{"compound": "Pt3NiGeSi3", "space_group": "Pm", "method": "DFT-r2SCAN", "remark": "doubtful: it includes the strain energy of another functional's geometry", "formation energy from the elements [eV per atom]": -0.57}